First-principles data

With PET-OMAD-S (machine-learned potential), we obtain for ordered Sn<sub>0.5</sub>Ge<sub>1.5</sub>C [P3m1] an elastic stiffness constant C<sub>44</sub> of 54.48 GPa, a Poisson's ratio (Hill) of 0.266, a theoretical Vickers hardness (H<sub>v</sub>, empirical model) of 8.565 GPa, an aggregate compressional wave velocity V<sub>P</sub> of 5.458 km s⁻¹, an aggregate shear-wave velocity V<sub>S</sub> of 3.080 km s⁻¹ and a Debye temperature from elastic constants of 399.1 K. Calculations on LaSeSnY [R3m] with PET-MAD-S 1.6 (machine-learned potential) yield an elastic stiffness constant C<sub>44</sub> of 47.68 GPa, a Poisson's ratio (Hill) of 0.309, an aggregate compressional wave velocity V<sub>P</sub> of 3.931 km s⁻¹, an aggregate shear-wave velocity V<sub>S</sub> of 2.068 km s⁻¹ and a Debye temperature from elastic constants of 222.4 K. Calculations on In<sub>2</sub>Te<sub>5</sub> [I4/m] with PET-OMAD-S (machine-learned potential) yield an elastic stiffness constant C<sub>44</sub> of 14.63 GPa, a maximum phonon frequency at Γ (simulation cell) of 187.8 1/cm, a Poisson's ratio (Hill) of 0.214, an aggregate compressional wave velocity V<sub>P</sub> of 2.652 km s⁻¹, an aggregate shear-wave velocity V<sub>S</sub> of 1.599 km s⁻¹ and a Debye temperature from elastic constants of 163.9 K. Calculations on AgMgZn<sub>2</sub> [I-4m2] with PET-OMat-S (machine-learned potential) yield an elastic stiffness constant C<sub>44</sub> of 28.02 GPa, a Poisson's ratio (Hill) of 0.351, an aggregate compressional wave velocity V<sub>P</sub> of 3.778 km s⁻¹, an aggregate shear-wave velocity V<sub>S</sub> of 1.811 km s⁻¹ and a Debye temperature from elastic constants of 237.0 K.